DFT results

Q: What does HSE06 hybrid DFT give for the iron cobalt germanide FeCo2Ge (P4/mmm) (remark: doubtful: the cell and its end members may not have kept one structure)?
A: The energy of mixing from Fe3Ge and Co3Ge in the Pm-3m structure is -138.6 meV/atom.